{"formula": "In5AlAs6", "sg": "P-4m2", "case": "at 6 GPa", "xc": "AM05", "theoretical band gap [eV]": 0.49}